{"compound": "BaAu4Sn", "space_group": "C2/m", "method": "DFT (r2SCAN)", "ratio of absorption cross-section to particle volume for a small sphere suspended in water at wavelengths of 400 to 700 nm [μm²/μm³]": 23, "ratio of absorption cross-section to particle volume for a small sphere suspended in water at wavelengths of 700 to 1350 nm [μm²/μm³]": 4.9}
{"compound": "MoGeSi", "space_group": "No. 129", "method": "DFT (r2SCAN)", "ratio of absorption cross-section to particle volume for a small sphere suspended in water at wavelengths of 400 to 700 nm [μm²/μm³]": 4.3, "ratio of absorption cross-section to particle volume for a small sphere suspended in water at wavelengths of 700 to 1350 nm [μm²/μm³]": 2.2}
{"compound": "Hf-Ru-Pt compound Hf₃Ru₂Pt", "space_group": "No. 123", "method": "DFT (r2SCAN)", "ratio of absorption cross-section to particle volume for a small sphere suspended in water at wavelengths of 400 to 700 nm [μm²/μm³]": 15, "ratio of absorption cross-section to particle volume for a small sphere suspended in water at wavelengths of 700 to 1350 nm [μm²/μm³]": 5.9}
{"compound": "zirconium nickel telluride (Zr₆NiTe₂)", "space_group": "No. 189", "method": "DFT (r2SCAN)", "ratio of absorption cross-section to particle volume for a small sphere suspended in water at wavelengths of 400 to 700 nm [μm²/μm³]": 14, "ratio of absorption cross-section to particle volume for a small sphere suspended in water at wavelengths of 700 to 1350 nm [μm²/μm³]": 4.6}
{"compound": "dysprosium ruthenium phosphide (DyRu₂P₂)", "space_group": "No. 139", "method": "DFT (r2SCAN)", "ratio of absorption cross-section to particle volume for a small sphere suspended in water at wavelengths of 400 to 700 nm [μm²/μm³]": 16, "ratio of absorption cross-section to particle volume for a small sphere suspended in water at wavelengths of 700 to 1350 nm [μm²/μm³]": 5.8}
{"compound": "magnesium gold antimonide (MgAuSb)", "space_group": "No. 216", "method": "DFT (r2SCAN)", "ratio of absorption cross-section to particle volume for a small sphere suspended in water at wavelengths of 400 to 700 nm [μm²/μm³]": 8.5, "ratio of absorption cross-section to particle volume for a small sphere suspended in water at wavelengths of 700 to 1350 nm [μm²/μm³]": 4.4}
{"compound": "Sr-Mg-Ag-Zn compound Sr₂Mg₄Ag₃Zn", "space_group": "No. 115", "method": "DFT (r2SCAN)", "ratio of absorption cross-section to particle volume for a small sphere suspended in water at wavelengths of 400 to 700 nm [μm²/μm³]": 32, "ratio of absorption cross-section to particle volume for a small sphere suspended in water at wavelengths of 700 to 1350 nm [μm²/μm³]": 2.5}
{"compound": "Ba3Zn2Ga2", "space_group": "C2/m", "method": "DFT (r2SCAN)", "ratio of absorption cross-section to particle volume for a small sphere suspended in water at wavelengths of 400 to 700 nm [μm²/μm³]": 26, "ratio of absorption cross-section to particle volume for a small sphere suspended in water at wavelengths of 700 to 1350 nm [μm²/μm³]": 6.1}
{"compound": "Ag₂I₂Cl₅", "space_group": "No. 12", "method": "r2SCAN+rVV10", "ratio of absorption cross-section to particle volume for a small sphere suspended in water at wavelengths of 400 to 700 nm [μm²/μm³]": 8.7, "ratio of absorption cross-section to particle volume for a small sphere suspended in water at wavelengths of 700 to 1350 nm [μm²/μm³]": 13}
{"compound": "Hf₄CN", "space_group": "No. 109", "method": "DFT (r2SCAN)", "ratio of absorption cross-section to particle volume for a small sphere suspended in water at wavelengths of 400 to 700 nm [μm²/μm³]": 18, "ratio of absorption cross-section to particle volume for a small sphere suspended in water at wavelengths of 700 to 1350 nm [μm²/μm³]": 7.5}
{"compound": "TaV2Mo6", "space_group": "P-1", "method": "DFT (r2SCAN)", "ratio of absorption cross-section to particle volume for a small sphere suspended in water at wavelengths of 400 to 700 nm [μm²/μm³]": 10, "ratio of absorption cross-section to particle volume for a small sphere suspended in water at wavelengths of 700 to 1350 nm [μm²/μm³]": 3.7}
{"compound": "Sc-Rh-Zn compound Sc₄Rh₅Zn", "space_group": "No. 123", "method": "DFT (r2SCAN)", "ratio of absorption cross-section to particle volume for a small sphere suspended in water at wavelengths of 400 to 700 nm [μm²/μm³]": 21, "ratio of absorption cross-section to particle volume for a small sphere suspended in water at wavelengths of 700 to 1350 nm [μm²/μm³]": 5.3}
{"compound": "Ta-V-Cr compound Ta₂V₃Cr", "space_group": "No. 166", "method": "DFT (r2SCAN)", "ratio of absorption cross-section to particle volume for a small sphere suspended in water at wavelengths of 400 to 700 nm [μm²/μm³]": 9.0, "ratio of absorption cross-section to particle volume for a small sphere suspended in water at wavelengths of 700 to 1350 nm [μm²/μm³]": 2.7}
{"compound": "Hf₈C₄ON₃", "space_group": "No. 166", "method": "DFT (r2SCAN)", "ratio of absorption cross-section to particle volume for a small sphere suspended in water at wavelengths of 400 to 700 nm [μm²/μm³]": 37, "ratio of absorption cross-section to particle volume for a small sphere suspended in water at wavelengths of 700 to 1350 nm [μm²/μm³]": 4.7}
{"compound": "Ag-Au-Zn compound Ag₄Au₃Zn₄", "space_group": "No. 44", "method": "DFT (r2SCAN)", "ratio of absorption cross-section to particle volume for a small sphere suspended in water at wavelengths of 400 to 700 nm [μm²/μm³]": 20, "ratio of absorption cross-section to particle volume for a small sphere suspended in water at wavelengths of 700 to 1350 nm [μm²/μm³]": 2.5}
{"compound": "CeNi2B2C", "space_group": "I4/mmm", "method": "DFT (r2SCAN)", "ratio of absorption cross-section to particle volume for a small sphere suspended in water at wavelengths of 400 to 700 nm [μm²/μm³]": 18, "ratio of absorption cross-section to particle volume for a small sphere suspended in water at wavelengths of 700 to 1350 nm [μm²/μm³]": 6.6}
{"compound": "La-Cu-Ga-Sn compound La₂Cu₃GaSn₄", "space_group": "No. 115", "method": "DFT (r2SCAN)", "ratio of absorption cross-section to particle volume for a small sphere suspended in water at wavelengths of 400 to 700 nm [μm²/μm³]": 14, "ratio of absorption cross-section to particle volume for a small sphere suspended in water at wavelengths of 700 to 1350 nm [μm²/μm³]": 4.7}
{"compound": "Y-Mg-Al compound YMg₂Al", "space_group": "No. 216", "method": "DFT (r2SCAN)", "ratio of absorption cross-section to particle volume for a small sphere suspended in water at wavelengths of 400 to 700 nm [μm²/μm³]": 12, "ratio of absorption cross-section to particle volume for a small sphere suspended in water at wavelengths of 700 to 1350 nm [μm²/μm³]": 6.2}
{"compound": "calcium aluminum germanide (CaAlGe₂)", "space_group": "No. 164", "method": "DFT (r2SCAN)", "ratio of absorption cross-section to particle volume for a small sphere suspended in water at wavelengths of 400 to 700 nm [μm²/μm³]": 6.0, "ratio of absorption cross-section to particle volume for a small sphere suspended in water at wavelengths of 700 to 1350 nm [μm²/μm³]": 1.5}
{"compound": "Sc₄BBr₂Cl₃", "space_group": "No. 12", "method": "DFT (r2SCAN)", "ratio of absorption cross-section to particle volume for a small sphere suspended in water at wavelengths of 400 to 700 nm [μm²/μm³]": 15, "ratio of absorption cross-section to particle volume for a small sphere suspended in water at wavelengths of 700 to 1350 nm [μm²/μm³]": 8.7}
{"compound": "V-W-Ru compound V₅WRu₄", "space_group": "No. 123", "method": "DFT (r2SCAN)", "ratio of absorption cross-section to particle volume for a small sphere suspended in water at wavelengths of 400 to 700 nm [μm²/μm³]": 7.6, "ratio of absorption cross-section to particle volume for a small sphere suspended in water at wavelengths of 700 to 1350 nm [μm²/μm³]": 3.6}
{"compound": "NbGa2Al", "space_group": "I4/mmm", "method": "DFT (r2SCAN)", "ratio of absorption cross-section to particle volume for a small sphere suspended in water at wavelengths of 400 to 700 nm [μm²/μm³]": 6.3, "ratio of absorption cross-section to particle volume for a small sphere suspended in water at wavelengths of 700 to 1350 nm [μm²/μm³]": 1.8}
{"compound": "Sr2AgIn3Ga4", "space_group": "P-4m2", "method": "DFT (r2SCAN)", "ratio of absorption cross-section to particle volume for a small sphere suspended in water at wavelengths of 400 to 700 nm [μm²/μm³]": 13, "ratio of absorption cross-section to particle volume for a small sphere suspended in water at wavelengths of 700 to 1350 nm [μm²/μm³]": 5.6}
{"compound": "tantalum manganese silicide (Ta₂Mn₃Si)", "space_group": "No. 194", "method": "DFT (r2SCAN)", "ratio of absorption cross-section to particle volume for a small sphere suspended in water at wavelengths of 400 to 700 nm [μm²/μm³]": 12, "ratio of absorption cross-section to particle volume for a small sphere suspended in water at wavelengths of 700 to 1350 nm [μm²/μm³]": 3.7}